Calculations on an O atom (bonded to 1 In and 3 Zn; 3.49 Å from the defect) (the lower in coupling of 2 such) at an O vacancy holding one H (charge -1; as H on metal; the missing O was bonded to 2 In and 2 Zn; nearest metals Zn at 1.8 Å, In at 2.0 Å, Zn at 2.3 Å, In at 2.7 Å and In at 3.7 Å) in amorphous indium gallium zinc oxide with an atomic ratio of In:Ga:Zn = 5:1:6 with LAK on r2SCAN geometries (remark: such values missed their lab check; a learned potential made the glass; it may ionize in a larger cell; metals trap two of the electrons, and in HSE06 such forms are almost never as stable as charge +1) yield a C_Q (e²qQ/h) of ¹⁷O of 1.40 MHz.
Calculations on an O atom (bonded to 1 In and 2 Ga at 1.86 to 2.14 Å) in amorphous In-Ga-O with In:Ga = 3:1 (defect-free, quenched sample 3) with HSE06 on r2SCAN geometries (remark: such values missed their lab check; a learned potential made the glass) yield a C_Q (e²qQ/h) of ¹⁷O of 5.13 MHz.
Calculations on *SiFI → *SiF + *I on the Co/Si-terminated CoSi(100) facet with r2SCAN+rVV10//rev-vdW-DF2 (remark: not checked against measurements; the slab's lower magnetic state isn't used) yield a surface reaction energy ΔE, each adsorbate in its own cell of 0.19 eV.
With ωB97M(2)//PBE0-D3(BJ), we obtain for gaseous [FeCl2]2 (remark: a ground state's spin is unsure) an energy of the nonet relative to the singlet of 8.5 kJ/mol.
Calculations on gaseous Fe(OAc)2 with ωB97M-V//PBE0-D3(BJ) yield a spin multiplicity of the lowest-energy spin state of 5.
With LDA on r2SCAN+rVV10 geometries, we obtain for an unsupported (10$\bar{1}$0) slab of corundum-type α-Al$_2$O$_3$ (space group R$\bar{3}$c) containing 12 cation layers (indexed on a 4.8 × 4.8 × 13.0 Å cell, with 3 × (O replaced by 2 F) on each face per 62 Å² cell) (remark: not checked against measurements) a surface energy (mean of both faces, relative to the crystal and free HF and H2O at 0 K) of 0.5 J/m2, an energy relative to the bulk α (corundum, R-3c) phase and free HF and H2O at 0 K of 81.7 meV per cation, an energy of the exchange reaction between the bare film and HF, evolving H$_2$O, per O replaced by 2 F (negative if exothermic) of -2.674 eV and an absolute vacuum-level difference between the two surfaces of 0.01 eV.
With HSE06 on r2SCAN geometries, we obtain for an O atom (neighbours Zn at 1.99 Å (which has 4 O), In at 2.22 Å (5 O), In at 2.24 Å (6 O), In at 2.24 Å (6 O); 2.52 Å from the defect) with the most spin in its sphere at interstitial H (charge 0; as H on metal; nearest metals Zn at 1.7 Å, Zn at 1.8 Å, In at 2.4 Å, Zn at 3.2 Å and In at 3.3 Å) in amorphous In-Zn oxide (In:Zn = 1:1) (remark: a learned potential made the glass; the structure isn't a minimum in HSE06; this form is never the stable one in HSE06) a Fermi contact coupling A$_{iso}$ of ¹⁷O of -24.9 MHz, a ¹⁷O hyperfine principal value (smallest in magnitude) of 4.7 MHz, a ¹⁷O hyperfine principal value (intermediate in magnitude) of 5.2 MHz and a ¹⁷O hyperfine principal value (largest in magnitude) of -84.6 MHz.
With HSE06 on r2SCAN geometries, we obtain for a Ga atom (bonded to 4 O; 3.85 Å from the defect) at interstitial H (charge -1; as H on metal; nearest metals Zn at 1.7 Å, Zn at 1.8 Å, Zn at 2.9 Å, In at 3.0 Å and Ga at 3.6 Å) in reduced-density amorphous InGaZnO$_4$ (ρ = 5.24 g cm⁻³) (remark: such values missed their lab check; a learned potential made the glass; usually not the lowest form at this charge; includes a lasting rearrangement of the glass) a nuclear quadrupole coupling constant C_Q of ⁷¹Ga of -29.0 MHz.